In5 Sc1 Zr4 (110) (space group #123) (film 8.8 angstroms in thickness) was studied in LDA (remark: doubtful: it includes the strain energy of another functional's geometry), where its γ$_{surf}$ equals 1.47 J m-2.

Within PET-MAD-S 1.6 (machine-learned potential), Ag2 Ba1 Te2 (space group #62) is found to have a V/N of 30.3 Å³/atom.

Within PBEsol, NbZn (space group P4/nmm) is found to have a V/N of 16.3 Å³/atom.

Within PBEsol, the neutral Mn vacancy in In1 Mn1 Pd6 (space group #123) (supercell size: 32 atoms) is found to have a mean density of states in a window of roughly ±0.4 eV centred on E$_F$ of 0.913 states/eV per atom, a spin polarisation near the Fermi level of 2.90 %, a total spin moment m$_s$ of the cell of 12.84 Bohr magnetons and a highest spin magnetic moment among all atomic sites of 3.839 Bohr magnetons.

Within PBEsol, Al4 S3 Se2 Te1 (space group #8) is found to have a hole effective mass (harmonic mean over directions) of 0.592 m_e, a G$_H$ of 16.48 GPa, a Young's modulus E in the Hill approximation of 41.19 GPa, a maximum phonon frequency at Γ (simulation cell) of 477.5 cm^-1, an alloy formation enthalpy from the I41md parent compounds Al$_2$S$_2$Se and Al$_2$Te$_2$Se of 4.811 meV atom⁻¹ and a Poisson's ratio from the Hill-averaged bulk and shear moduli of 0.250.

Within WC, LiCaSb (space group Pnma) is found to have a calculated band gap of 0.52 eV.

Within SevenNet-0 (machine-learned potential), MgZr4Rh5 (space group P4/mmm) (remark: doubtful: it relaxed to a cell whose proportions differ from the given one's by over 8%) is found to have a softest optical mode frequency at q = 0 (negative if unstable) of 37.76 cm^-1.

Within r2SCAN, Cr replacing Fe in Fe4 Pd5 (space group #139) (on 1 of 12 sublattice sites) is found to have a mean density of states in a window of roughly ±0.4 eV centred on E$_F$ of 0.700 states/eV per atom, a spin polarisation near the Fermi level of -46.95 %, a total spin moment m$_s$ of the cell of 43.22 Bohr magnetons and a highest spin magnetic moment among all atomic sites of 3.424 Bohr magnetons.

CmCd$_3$O$_4$ (space group #221) was studied in HSE06, where its magnetic moment per atom equals 0.88 μB/atom.

Within OFR2, Ba3Tm2O5Cl2 (space group I4/mmm) is found to have a highest spin magnetic moment among all atomic sites of 1.845 Bohr magnetons.

Within SevenNet-0+D3(BJ) (machine-learned potential), Cs1 Li2 O4 Rb1 Si1 (space group #2) is found to have a B$_0$ of 49 GPa.

Al16 Fe1 Mn15 (space group #225) was studied in HSE06, where its mean density of states in a window of roughly ±0.4 eV centred on E$_F$ equals 0.308 states/eV per atom, its spin polarisation near the Fermi level equals -30.36 % and its highest spin magnetic moment among all atomic sites equals 3.577 Bohr magnetons.

Al1 As1 In4 P4 (100) (space group #119) (film 8.3 angstroms in thickness) was studied in optPBE-vdW, where its electron affinity χ equals 4.11 eV.

N8 Si5 Sn1 (space group #6) was studied in MACE-MPA-0 (machine-learned potential), where its B$_0$ equals 176 GPa.

MnP-type PdSn (110) (film 9.9 angstroms in thickness) was studied in HSE06, where its calculated band gap equals 0.00 eV. In experiments on bulk PdSn (B31, Pnma), the band gap is 0 eV (a metal, no gap).

A neutral In-on-Au antisite in Au1 In4 Ir1 Sr2 (space group #38) (32-atom supercell, elemental reference states) was studied in PBEsol, where its formation enthalpy equals 0.92 eV.

Within HSE06, Sn replacing Ga in Ga1 Ir1 Ti1 Zn1 (space group #216) (on 1 of 8 sublattice sites) (remark: doubtful) is found to have a calculated widest gap in the density of states around E$_F$ of 0.410 eV, a total spin moment m$_s$ of the cell of 0.249 Bohr magnetons and a highest spin magnetic moment among all atomic sites of 0.045 Bohr magnetons.

CdScBi (space group P4/nmm) was studied in MACE-MPA-0 (machine-learned potential), where its V/N equals 26.3 Å³/atom.

Within OFR2, Zn substituting for Pt in L12 Fe3Pt (space group Pm-3m) (25% Zn) is found to have a mean density of states in a window of roughly ±0.4 eV centred on E$_F$ of 0.965 states/eV per atom, a spin polarisation near the Fermi level of -51.20 %, a total spin moment m$_s$ of the cell of 32.4 Bohr magnetons and a highest spin magnetic moment among all atomic sites of 2.638 Bohr magnetons.

The neutral Te vacancy (site 6 of 6) in Cd1 Hg1 Te3 Zn1 (space group #156) (36-atom supercell, elemental reference states) was studied in HSE06, where its formation enthalpy equals 2.58 eV.

Within DD-PBE0, CaAl2O4 (space group P21/m) is found to have a calculated widest gap in the density of states around E$_F$ of 8.403 eV and a calculated E$_{gap}$ (HOMO-LUMO) of 8.403 eV.

Pt2AuAg8 (space group C2/m) was studied in HSE06, where its mean density of states in a window of roughly ±0.4 eV centred on E$_F$ equals 0.256 states/eV per atom.

Within r2SCAN, Al4 Ge2 La2 Ni1 (101) (space group #139) (film 12.4 angstroms in thickness) is found to have a nearest-neighbor distance averaged over all atoms of 2.639 angstrom, a slab thickness between the outermost nuclei of 11.51 angstrom and a min. internuclear distance of 2.352 angstrom.

Nb1 Sn1 (001) (space group #63) (film 11.1 angstroms in thickness) was studied in HSE06, where its mean density of states in a window of roughly ±0.2 eV centred on E$_F$ equals 0.394 states/eV per atom.